Computed values

## Sc5Zn4Ga (P4/mmm)
r2SCAN results
remark: metallic, and in good metals electrons carry most of the heat
bulk-to-shear modulus ratio: 1.65
compressional wave velocity: 5.49 km s⁻¹
vt: 3.18 km s⁻¹
average sound velocity: 3.53 km s⁻¹
ΘD: 397 K
lower limit of lattice thermal conductivity: 0.94 W/(m·K)